Simulation summary

1. Ca3SnTe4 (R-3m), temperature: 600, bands: hse06, carriers: holes, doping: 19: perturbation theory (r²SCAN) AMSET input high-frequency relative permittivity 8.1
2. SiNCl(010) (Pca21): r²SCAN+rVV10 γ_surf 0.11 J/m2
3. hexagonal Li2O2 (P63/mmc): r2SCAN meta-GGA density ρ 2.39 g/cm³, formation energy ΔEcp relative to the most competing phases -34 meV per atom, energy of cohesion 3.74 eV atom⁻¹ [expt.: density = 2.3 g/cm³]
4. MnFe6Ga6 (Immm): GGA-PBEsol density ρ 7.86 g/cm³, formation energy ΔEcp relative to the most competing phases 25 meV per atom, DOS(EF) 0.57 per eV per atom
5. PtTe2 (P-3m1): Eliashberg theory (on r²SCAN's linear response, with PBEsol's spin-orbit correction) (remark: relaxed again to a c axis 7% longer than its try's) Sommerfeld constant from r2SCAN with any spin-orbit coupling correction included 3.69 mJ/(mol K²), anisotropic Eliashberg Tc (r2SCAN, with any spin-orbit correction) 0.0 K, electron-phonon coupling strength 0.35, superconducting critical temperature Tc from the isotropic Eliashberg equations 0.0 K
6. NaBaSi (Cmcm): anisotropic Eliashberg theory in r²SCAN anisotropic Eliashberg Tc (r2SCAN, with any spin-orbit correction) 0.0 K
7. Ca3Ag6In5(001) (Immm): r2SCAN meta-GGA work function φ 3.45 eV
8. rodolicoite (FePO4): PBEsol+DMFT at 600 K with no U on the anions, paramagnetic, at long wavelengths long-wavelength refractive index from DMFT 1.625 [expt.: FePO4 (heterosite, Pnma): refractive index = 1.89 (at 589 nm, middle principal value, natural mineral, may contain Mn)]